{"formula": "(10-10)-oriented MnNiS2 surface", "sg": "R-3m", "case": "3.8 Å thick film", "xc": "LDA", "average nearest-neighbor distance [Å]": 2.108, "z_max − z_min of the slab's atomic positions [Å]": 3.676, "closest atom–atom distance [Å]": 2.056}
{"formula": "SiGeO4", "sg": "Cmmm", "xc": "PBE", "theoretical VBM–CBM gap [eV]": 2.6}
{"formula": "LuSH", "sg": "P4/nmm", "case": "neutral S vacancy, 24-atom cell, from the pure elements", "xc": "PBE", "E_f [eV]": 3.7}
{"formula": "(010)-oriented WMoGeSi3 surface", "sg": "Amm2", "case": "4.6 Å thick film", "xc": "PBE", "work function φ [eV]": 4.4}
{"formula": "stishovite (SiO2)", "sg": "P4_2/mnm", "case": "(001) slab, 5.3 Å thick film", "experimental value": "SiO2 (amorphous): mean surface energy 0.27 J/m² (surface enthalpy)", "xc": "BKS (force field)", "surface energy [J/m2]": 2.9}
{"formula": "Ge3Si3N8", "sg": "R3", "case": "O_{N} center (next to 3 Si), site fraction 1/16", "xc": "PBE+D3(BJ)", "remark": "doubtful: it includes the strain energy of another functional's geometry", "substitutional energy [eV]": 0.6}
{"formula": "Pb5S2Se3", "sg": "C2/m", "case": "Pb_{Se}^{0} center (site 1 of 2), 30-atom host supercell", "xc": "rSCAN", "theoretical highest occupied to lowest unoccupied eigenvalue gap [eV]": 0.000}
{"formula": "(010)-oriented SrCl2 surface", "sg": "Pnnm", "case": "13.3 Å thick film", "xc": "r²SCAN+D3(BJ)", "electron affinity (EA) [eV]": 2.1}